DFT results

According to RPBE, Mo₂RuCoSi₂ in Pmmm has a theoretical band gap of 0.00 eV.
At the DFT (PBEsol) level, TiNbAlC in P3̄m1 (+2.4% [11̄00] uniaxial strain, lateral dimensions fixed) shows a theoretical band gap of 0.00 eV.
At the rVV10 level, Ge₂Sc₂Te₅ in P3̄m1 ((0001) biaxial strain, ε = -2.4%) shows a theoretical band gap of 0.50 eV.
At the DFT (PBE) level, Nb₄C₃N in Fmm2 shows a theoretical band gap of 0.00 eV.